First-principles data

ZnSeO3 (Pnma), Cu on Zn's site, in the growth that favours it most by r2SCAN with HSE06 band edges → formation energy E_f of the defect with charge +1 for a Fermi level at the top of the valence band -0.45 eV, formation energy E_f of the defect with charge 0 for a Fermi level at the top of the valence band 0.26 eV, formation energy E_f of the defect with charge -1 for a Fermi level at the top of the valence band 2.96 eV
TaZn2 (P63/mmc), (0001) surface, ending in Ta over Zn by r2SCAN meta-GGA → work function 3.96 eV
Bi2Ge3O9 (P63/m), Sb on Ge's site by r2SCAN with HSE06 band edges → emission linewidth at 300 K for electron capture by the 0 charge state 0.70 eV
orthorhombic Ga2SnO4(1 2 0) (Ama2), top layer a half layer of O, then O and Ga, from the bulk band edges by r2SCAN meta-GGA → E_vac − E_CBM 3.32 eV